Simulation summary

Formula & Symmetry & System & Theory & E$_{surf}$ [J/m2] \\
\hline
Ga$_{3}$NPAs & No. 8 & (010) slab, 3.7 Å thin film & MACE-MPA-0 (machine-learned potential) & 0.4 \\